According to PBEsol, the band of the bend of CH bonded to two C and Hf (mixed with the C-C stretch of CH bonded to two C and Hf; the 3rd highest in wavenumber of 5 such; 8 modes per cell) at the reacting site after the step O-Hf(C5H5)2Cl* + H2O → O-Hf(C5H5)2(OH)* + HCl (earlier: HfCp2Cl2 binds at O-H and loses Cl as HCl) on OH-terminated α-cristobalite SiO2(101) with 4.9 single Si-OH groups per nm² (1.6 nm² cell) (remark: such values missed their lab check in r2SCAN+rVV10; another conformer than in r2SCAN+rVV10; the product may have lower forms) has an intensity-weighted mean harmonic frequency of 1043 cm-1.